Computed values

Au_ad on free-standing puckered single-layer SnS by r2SCAN+rVV10+SOC (remark: such values missed their lab check) → charge-state transition level (0/+) referenced to the VBM 0.73 eV, charge-state transition level (0/+) under the CBM 1.05 eV, (+1/0) charge transition level relative to the vacuum level -4.23 eV, charge-state transition level (-/0) referenced to the VBM 1.17 eV, charge-state transition level (-/0) under the CBM 0.62 eV, (0/-1) charge transition level relative to the vacuum level -3.79 eV
bare Ru(0001) surface, reaction [C4H10O3P]H* + Ru(EtCp)2 → [C4H10O3P]Ru(EtCp)* + EtCpH (Ru(EtCp)2 = bis(ethylcyclopentadienyl)ruthenium) at a full inhibitor layer of butylphosphonic acid (bound by BuPO3H2 → PC4H10O3* + ½ H2; 5.7 per nm²), less one molecule per cell,, 1.57 nm² surface unit cell by optB88-vdW//r2SCAN+rVV10 (remark: not checked against measurements; from a constrained structure, not a true saddle; the reference layer relaxed to a lower form) → saddle-point energy relative to the isolated reactants 3.18 eV, ΔE‡ (from the adsorbed state) 4.13 eV
gas-phase reaction Rh(allyl)(chd) → Rh(chd) + allyl, chd: 1,3-cyclohexadiene by CCSD(T)//PBE0-D3(BJ) (remark: not checked against measurements; a structure keeps a stray imaginary mode; the program warned about an electronic state) → bond strength as the dissociation enthalpy at T = 298 K 365.3 kJ mol⁻¹
OH-terminated amorphous InGaZnO4 (6.9 OH/nm²), reaction O-H* + O-Ta(NMe2)4* → (O)2Ta(NMe2)3* + HNMe2 (later ligand exchange; following O-H* + Ta(NMe2)5 → O-Ta(NMe2)4* + HNMe2; the grafted Ta is bonded to two O of the surface), surface cell area 1.16 nm² by r2SCAN+rVV10 (remark: one patch of a glass that a learned potential made) → d(H–N) at the TS (bond formed) 1.50 Å, R(O-H) in the transition-state geometry, bond broken 1.09 Å, R(Ga-N) in the transition-state geometry, bond broken 3.51 Å, R(Ta-N) in the transition-state geometry, bond broken 2.24 Å, lower bound on ν‡ (imaginary mode, absolute value) 102 cm⁻¹
free-standing (101) slab of polar orthorhombic (Pca21) ZrO2 with 8 cation layers, polar along c, F⁻ addition (positive face) paired with O-to-F exchange (negative face), 2 of each per cell, in-plane area 37 Å² by r2SCAN+rVV10 (remark: not checked against measurements) → avg. cation Bader charge, cation layer no. 1 from positive polar face 2.65 e, avg. cation Bader charge, cation layer no. 2 from positive polar face 2.68 e, avg. cation Bader charge, cation layer no. 3 from positive polar face 2.67 e, avg. cation Bader charge, cation layer no. 4 from positive polar face 2.68 e, avg. cation Bader charge, cation layer no. 5 from positive polar face 2.68 e, avg. cation Bader charge, cation layer no. 6 from positive polar face 2.67 e
the gas-phase reaction Rh(hfac)3 + NH3 → Rh(NH2)(hfac)2 + Hhfac, hfac: hexafluoroacetylacetonato by ωB97M(2)//PBE0-D3(BJ) (remark: not checked against measurements) → 298 K reaction enthalpy 161.2 kJ mol⁻¹
rutile-type TiO2(110) fluorinated to 5.2 terminal F and 5.2 bridging F per square nanometer, etch step *TiF2 + HF(g) → *TiF2-F + H (on 1 O) (HF splitting its H-F bond), initial bond lengths of one Ti at the site: Ti–O 1.86, 1.90, 1.90, 2.02 Å and Ti–F 1.97, 1.97 Å, 1.15 nm² cell by transition-state theory on rev-vdW-DF2//r2SCAN+rVV10 (remark: not checked against measurements; sensitive to the slab's thickness; the surface is metastable, as it has a lower form) → log10 of the rate per empty site in s⁻¹ for gas-phase reactant at 1 Torr crossing the barrier at 25 °C -14.3, log10 of the rate per empty site in s⁻¹ for gas-phase reactant at 1 Torr crossing the barrier at 250 °C -7.3, log10 of the rate per empty site in s⁻¹ for gas-phase reactant at 1 Torr crossing the barrier at 600 °C -3.6, base-10 logarithm of the forward rate constant in s⁻¹ at 25 °C, with the adsorbed state as the initial state -7.6, base-10 logarithm of the forward rate constant in s⁻¹ at 250 °C, with the adsorbed state as the initial state 0.5
amorphous SiO2 with 4.1 OH per nm², reaction O-H* + HfCp(NMe2)3 → O-Hf(C5H5)(NMe2)2* + HNMe2 (HfCp(NMe2)3 = (cyclopentadienyl)tris(dimethylamido)hafnium) at a full inhibitor layer of acetic acid (bound by AcOH + OH* → C2H3O2* + H2O; 3.4 per nm²), 1.45 nm² cell by r2SCAN+rVV10 (remark: an unconfirmed saddle; one patch of a glass that a learned potential made; the slab has a lower form) → Bader net atomic charge of the reacting O at the saddle point -1.60 e, Bader net atomic charge of the reacting H at the saddle point 0.43 e, Bader net atomic charge of the reacting Hf at the saddle point 2.46 e, Bader net atomic charge of the reacting N at the saddle point -1.12 e
Lu3NiGa5 in P-62m, r2SCAN structure by DFT-r2SCAN → ρ₀λ product along a (constant mean free path approximation) 29.5 ×10⁻¹⁶ Ω m², c-axis ρ₀λ figure of merit in the constant-mean-free-path approximation 25.9 ×10⁻¹⁶ Ω m², product of bulk resistivity and electron mean free path ρ0λ (constant λ, conductivity averaged over directions) 28.2 ×10⁻¹⁶ Ω m²
monoclinic HfO2, C–H complex (C_{O}–H_{i}), O site with Hf coordination number 4 and average bond distance 2.20 Å, supercell moment 1 μB for charge 0, 0 μB for charge -1, metastable atomic arrangement for charge 0 by DFT-r2SCAN (remark: one charge is never the lowest (negative U); the host also self-traps holes; such barriers missed their lab check, and real ones can be far lower) → activation barrier for capture of a hole at charge -1, Marcus model 0.22 eV
cubic AlAs, Mo interstitial by r2SCAN with HSE06 band edges (remark: a lower state may be missing; such peaks were too low in GaN) → PL peak position for radiative electron capture by the +1 charge state 0.88 eV
Ga2O3 with an amorphous structure, O atom (bonded to 3 Ga; 3.69 Å from the defect) at an O vacancy holding one H (charge +1; as H on metal; the missing O was bonded to 3 Ga; nearest metals Ga at 1.8 Å, Ga at 2.0 Å, Ga at 2.3 Å, Ga at 3.1 Å and Ga at 3.2 Å) by LAK on r2SCAN geometries (remark: such values missed their lab check; a learned potential made the glass) → ¹⁷O quadrupole coupling constant (C_Q) 4.88 MHz
gas-phase dissociative ionization e⁻ + VCl3(OEt) → VCl2(OEt) + Cl⁺ + 2 e⁻ by ωB97M-V//ωB97X-D3(BJ) (remark: not checked against measurements) → 0 K thermochemical limit for the reaction 15.96 eV
6-atom Ti cluster on bare TiN(111), ending in Ti, most favorable adsorption geometry found, cluster unreacted with the surface by RPBE (remark: the same calculation in r2SCAN+rVV10 missed its lab check; a larger cell may hold a lower, longer shape; the slab's magnetism may be an artefact) → ΔE per atom relative to bulk metal 0.27 eV, Eb = (E_slab + n E_atom − E_cluster/slab)/n 4.55 eV, energy to split into supported clusters of 4 and 2 atoms 0.66 eV, energy to split into supported clusters of 3 and 3 atoms 0.51 eV
hydrogen loss from adsorbed CH3 (CH3* → CH2* + H*) on the Ni/Si-terminated NiSi(010) slab with bulk axes b < a < c by harmonic transition-state theory on rev-vdW-DF2 (remark: this method missed its lab check on barriers) → log10 of the forward rate constant in s⁻¹ at 200 °C -1.4, log10 of the forward rate constant in s⁻¹ at 300 °C 1.0, log10 of the forward rate constant in s⁻¹ at 400 °C 2.7, base-10 logarithm of the per-site reverse rate constant in s⁻¹ at 300 °C and unit coverages 0.6
gas-phase reaction CdMe2 + H2O → CdMe(OH) + CH4 by ωB97M(2)//PBE0-D3(BJ) (remark: not checked against measurements) → 298 K reaction enthalpy -45.4 kJ mol⁻¹
the reaction CuCl* → Cu* + Cl* on Al-terminated θ-CuAl2(001) precovered with 6.8 CH3 per nm², 1.46 nm² cell by harmonic transition-state theory on rev-vdW-DF2 (remark: this method missed its lab check on clean surfaces' barriers; the saddle has no imaginary mode on a rigid slab; the surface itself rearranges; the layer rearranges into a higher form than its reference, and a lower one may exist) → log10(reaction probability per collision from the gas) at 300 °C, site blocking by the layer ignored 0.0
amorphous Al2O3 on amorphous SiO2, Al atom (bonded to 4 O at 1.77 to 1.98 Å and 1 Si at 2.58 Å; 1.5 Å from the defect's centre; 0.2 Å into the amorphous Al2O3 from the interface) at an O vacancy (charge 0; 0.5 Å into the amorphous SiO2 from the interface) in a stack by DFT-HSE06 (remark: one small model of the interface) → q_IAO(Al) in the ground state 1.04 e
an isolated pair of neutral He and Ni atoms, lowest electronic state found, head-on collision, by centre-of-mass energy by scalar-relativistic CCSD(T) (remark: not checked against measurements; less sure, as one determinant describes the pair poorly) → turning-point distance for a collision energy of 3 eV 1.175 Å
beta-Si3N4 in P63/m, Al on Si's site next to interstitial O, in its lowest form at each charge by DD-r2SCAN (remark: not checked against measurements) → charge-state transition level (0/+) referenced to the VBM 0.60 eV, pressure coefficient of the (+1/0) transition level relative to the valence band maximum -4 meV/GPa, rate of change with pressure of EC − ET for the (+1/0) level 19 meV/GPa
amorphous oxide with a metal composition of In:Ga:Zn = 2:1:1, Ga atom (bonded to 5 O; 3.90 Å from the defect) at an O vacancy holding one H (charge +1; as H on metal; the missing O was bonded to 1 In, 1 Ga and 2 Zn; nearest metals In at 1.9 Å, Zn at 2.0 Å, Zn at 2.1 Å, Ga at 2.2 Å and Ga at 3.6 Å) by DFT-r2SCAN (remark: such values missed their lab check; a learned potential made the glass) → NQCC C_Q for Ga-71 16.0 MHz, quadrupolar asymmetry 0.67
SiI3N(CH3)2 on Si-terminated Mo5Si3(110) by r2SCAN+rVV10//rev-vdW-DF2 (remark: the same calculation in rev-vdW-DF2 missed its lab check) → chemisorption or physisorption energy (negative if bound) -1.04 eV, formation energy, gas references CH4, NH3, SiH4, HI and H2 -1.57 eV
gas-phase dissociative attachment (e + Al(NH2) → NH2 + Al⁻) by PBE0-D3(BJ)//ωB97X-D3(BJ) (remark: not checked against measurements) → 0 K thermochemical limit for the reaction 3.70 eV
SrBi3 in Pm-3m by RPBE + Boltzmann transport with electron-phonon scattering (remark: the same calculation in r2SCAN missed its lab check; without dispersion, so weakly bound layers or chains may lie too far apart) → ρph(295 K) 35.6 μΩ·cm, λ_mfp at 295 K, from ρλ/ρe-ph 3.84 nm
the gas-phase dissociative ionization e⁻ + AsFBr2 → AsBr2⁺ + F + 2 e⁻ by r2SCAN-D4//ωB97X-D3(BJ) (remark: not checked against measurements) → 0 K thermochemical limit for the reaction 12.81 eV
a Ga vacancy near the interface of pseudomorphic Al0.5Ga0.5N on GaN(0001), 6.0 Å into the Al0.5Ga0.5N from interface 2, the N face, (000-1), of GaN against Al0.5Ga0.5N, at a site bonded to 4 N by TASK (remark: one site in one model; the same calculation in HSE06 missed its lab check) → effective electron correlation energy, U_eff, of the defect in charge state -1 0.46 eV
initially clean Ge(100)-p(2×2) with buckled dimers after adsorption of 15.6 F atoms per nm², surface unit cell of 1.28 nm² by r2SCAN+rVV10 (remark: a rebuilt layer, which a real surface needn't reach) → mean net atomic charge (Bader) of added F with 1 Ge neighbors -0.70 e, d(F-Ge), mean for added F bonded to 1 Ge 1.728 Å
GeSi3 in P-4m2, B incorporated on the Si sublattice, ordered alloy, 1c site with 4 Si nearest neighbors at an average distance of 2.36 Å by DD-RSH-CAM + a hydrogenic model with r2SCAN's band mass (remark: this method missed its lab check) → charge-state transition level (-/0) referenced to the VBM 0.03 eV, charge-state transition level (-/0) under the CBM 0.87 eV
amorphous oxide with a metal composition of In:Ga:Zn = 1:3:2, H atom (neighbours Zn at 1.68 Å (which has 3 O), Ga at 1.73 Å (3 O); nearest O at 2.58 and 2.83 Å) at an O vacancy holding one H (charge 0; as H on metal; the missing O was bonded to 2 Ga and 1 Zn; nearest metals Ga at 1.6 Å, Ga at 1.9 Å, Zn at 2.2 Å, Ga at 3.2 Å and Ga at 3.3 Å) by DFT-r2SCAN (remark: a learned potential made the glass; this form is never the stable one in HSE06) → s-orbital spin population in the atom's PAW sphere 0.059 electrons
HfO2:Y (Pca2₁, Y on 6.25% of cation sites, 1.56% of O sites vacant for charge balance), dopants filling adjacent (010) cation planes in turn, zero stress, Hf30Y2O63 supercell, homogeneous switching with the polar and spacer layers exchanging roles by r2SCAN+rVV10 (remark: not checked against measurements; another path to the same state is lower) → ferroelectric switching barrier 101.8 meV per formula unit
Mo in Im-3m, constant hydrostatic P = 8 GPa, tension ∥ [100], other σij relaxed, σ and ε referenced to the state under P alone by DFT-r2SCAN → ε_trans along [010] at ε_axial = +1% -0.3 %, ε_trans along [010] at ε_axial = +2.5% -0.6 %, ε_trans along [010] at ε_axial = +5% -1.2 %, ε_trans along [010] at ε_axial = +7.5% -1.9 %, ε_trans along [010] at ε_axial = +10% -2.5 %, ε_trans along [010] at ε_axial = +12.5% -3.3 %
gas-phase dissociation AlMe3(OH2) → AlMe2(OH2) + CH3 by ωB97M-V//ωB97X-D3(BJ) (remark: not checked against measurements) → BDE at 0 K 3.79 eV